Formula; Space group; Case; Method; Remark; Hole effective mass m_h* harmonically averaged over directions [m₀]
C6N6Te3; P21/m; on the lattice of C6N6Se3; rVV10; -; 0.604
C18H14O2Se2; P-1; +1.5% biaxial strain in the (010) plane; r2SCAN+rVV10+SOC; doubtful; 1.682
NaLiHfF6; P312; -; DFT (PBEsol); doubtful; 2.473
AuBGeS4; I-4; on the lattice of AgBGeS4; WC; -; 1.555